Simulation summary

crystal; case; theory; Ti–N(leaving group) Wiberg bond index; IAO charge on the central Ti atom [e]; IAO charge q(N) of the leaving atom [e]
the third transition state in the aqueous cleavage of the Ti-N bond of Ti(OH)3-NH2 (a cluster model of the oxidised surface of a nitride of Ti) by H2O2 (keeping its O-O bond); "3 further explicit waters, etchant at 1 mol/L, a path on which the metal first binds the new group; at this point: H transfer"; ωB97M-V/SMD//B3LYP-D4; 0.34; 1.49; -0.77